First-principles data

Calculations on InBiO4 (space group #65) with r²SCAN yield a volume per atom of 13 Å³/atom. Calculations on the (110) surface of ZrTa3Ga2 (space group Fmm2) (8.9 Å film) with HSE06 (remark: doubtful: it includes the strain energy of another functional's geometry) yield an E_surf of 2.4 J/m2. Calculations on an Ir dopant on a Rh site in RhCo2Ni3Al6 (space group #99) (sublattice concentration 1/4) with BEEF-vdW (remark: doubtful) yield a net spin magnetic moment per cell of 1.958 μB. Calculations on lanthanum cobalt manganese oxide (space group #14) with HSE06 yield a calculated band-gap energy of 2.7 eV.